crystal  symmetry  case  theory  lowest optical phonon at the zone centre (negative if imaginary) [cm⁻¹]
TiPt2Se5Te  Cm  at 6 GPa  r2SCAN+D3(BJ)  52.29